Formula & Space group & Method & Remark & Result \\
\hline
Cs2KVF6 & I4/mmm & PBE & - & maximum on-site magnetic moment 1.51 μ_B; magnetisation μ_0M 0.12 T; energy gain of the FM state over the most stable alternative spin configuration 0.0 meV per magnetic atom \\
Mo₂NiO₇ & R3̄, No. 148 & r2SCAN & the magnetic order is undecided & maximum on-site magnetic moment 1.64 μ_B; magnetisation μ_0M 0.13 T; energy gain of the FM state over the most stable alternative spin configuration 0.0 meV per magnetic atom \\
OsKO₃ & Fd3̄m, No. 227 & r2SCAN+rVV10 & - & maximum on-site magnetic moment 1.08 μ_B; magnetisation μ_0M 0.00 T; energy gain of the FM state over the most stable alternative spin configuration -201.6 meV per magnetic atom \\
SnCuBa₂O₅ & P4/mmm, No. 123 & r2SCAN+rVV10 & - & maximum on-site magnetic moment 0.58 μ_B; magnetisation μ_0M 0.00 T; energy gain of the FM state over the most stable alternative spin configuration -73 meV per magnetic atom \\
RuCoO₄ & Cmmm, No. 65 & r2SCAN+U & - & maximum on-site magnetic moment 0.39 μ_B; magnetisation μ_0M 0.00 T; abs(P(E_F)) 0.0 %; energy gain of the FM state over the most stable alternative spin configuration -33 meV per magnetic atom \\
UB₂C & R3̄m, No. 166 & r2SCAN & - & maximum on-site magnetic moment 1.74 μ_B; abs(P(E_F)) 6 %; energy gain of the FM state over the most stable alternative spin configuration -35 meV per magnetic atom \\
LiV2F7 & C2/c & r2SCAN+rVV10 & the magnetic order is undecided & maximum on-site magnetic moment 1.50 μ_B; magnetisation μ_0M 0.00 T; energy gain of the FM state over the most stable alternative spin configuration 0.0 meV per magnetic atom \\
MoTaSr₂O₆ & I4/m, No. 87 & r2SCAN & - & maximum on-site magnetic moment 1.48 μ_B; magnetisation μ_0M 0.00 T; energy gain of the FM state over the most stable alternative spin configuration -114.6 meV per magnetic atom \\
FeLa₃O₆ & Cmc2₁, No. 36 & r2SCAN & - & maximum on-site magnetic moment 3.62 μ_B; magnetisation μ_0M 0.37 T; energy gain of the FM state over the most stable alternative spin configuration 1 meV per magnetic atom \\
PdTcF6 & P42nm & HSE06 & - & maximum on-site magnetic moment 1.73 μ_B; magnetisation μ_0M 0.10 T; energy gain of the FM state over the most stable alternative spin configuration -20 meV per magnetic atom \\
Ni₄CaO₈ & R3̄m, No. 166 & r2SCAN+U & - & maximum on-site magnetic moment 1.68 μ_B; magnetisation μ_0M 0.00 T; energy gain of the FM state over the most stable alternative spin configuration -3 meV per magnetic atom \\
FeCaLiF₆ & P1, No. 1 & r2SCAN & - & maximum on-site magnetic moment 3.96 μ_B; magnetisation μ_0M 0.00 T; energy gain of the FM state over the most stable alternative spin configuration -1 meV per magnetic atom \\
Fe₂MgO₃ & C2, No. 5 & r2SCAN+U & - & maximum on-site magnetic moment 3.39 μ_B; magnetisation μ_0M 0.00 T; energy gain of the FM state over the most stable alternative spin configuration -32 meV per magnetic atom \\
Na2Mn3Cl8 & R-3m & HSE06 & - & maximum on-site magnetic moment 4.51 μ_B; magnetisation μ_0M 0.18 T; energy gain of the FM state over the most stable alternative spin configuration -1 meV per magnetic atom \\
Nb₃Gd₂N₅ & P6₃/mmc, No. 194 & r2SCAN & - & maximum on-site magnetic moment 6.86 μ_B; magnetisation μ_0M 1.36 T; abs(P(E_F)) 58 %; energy gain of the FM state over the most stable alternative spin configuration 1 meV per magnetic atom \\
Fe₂LaBaO₆ & R3̄, No. 148 & r2SCAN & - & maximum on-site magnetic moment 3.74 μ_B; magnetisation μ_0M 0.39 T; abs(P(E_F)) 100 %; energy gain of the FM state over the most stable alternative spin configuration -92 meV per magnetic atom \\
V₂SrO₅ & Pmmn, No. 59 & r2SCAN+U & - & maximum on-site magnetic moment 0.71 μ_B; magnetisation μ_0M 0.00 T; energy gain of the FM state over the most stable alternative spin configuration -16 meV per magnetic atom \\
Ca4Mn3PtO12 & P21/c & r2SCAN+U & - & maximum on-site magnetic moment 2.66 μ_B; magnetisation μ_0M 0.16 T; abs(P(E_F)) 62 %; energy gain of the FM state over the most stable alternative spin configuration -4.6 meV per magnetic atom \\
FeMnLu₂O₆ & P2₁/c, No. 14 & r2SCAN & - & maximum on-site magnetic moment 3.82 μ_B; magnetisation μ_0M 0.43 T; energy gain of the FM state over the most stable alternative spin configuration -107.2 meV per magnetic atom \\
Ti₂CsTe₃ & Cmcm, No. 63 & r2SCAN & - & maximum on-site magnetic moment 1.09 μ_B; magnetisation μ_0M 0.05 T; energy gain of the FM state over the most stable alternative spin configuration 1.7 meV per magnetic atom \\
MnNiP & P-62m & LDA & - & maximum on-site magnetic moment 1.00 μ_B; magnetisation μ_0M 0.00 T; abs(P(E_F)) 0.0 %; energy gain of the FM state over the most stable alternative spin configuration -17 meV per magnetic atom \\
SnMnCs₂Te₄ & Fddd, No. 70 & PBE & - & maximum on-site magnetic moment 4.20 μ_B; magnetisation μ_0M 0.00 T; energy gain of the FM state over the most stable alternative spin configuration -12 meV per magnetic atom \\
Ta₂MnO₆ & P4₂/mnm, No. 136 & r2SCAN+rVV10 & - & maximum on-site magnetic moment 4.10 μ_B; magnetisation μ_0M 0.00 T; energy gain of the FM state over the most stable alternative spin configuration -10 meV per magnetic atom \\
PdKF₃ & Pnma, No. 62 & r2SCAN & - & maximum on-site magnetic moment 1.24 μ_B; magnetisation μ_0M 0.00 T \\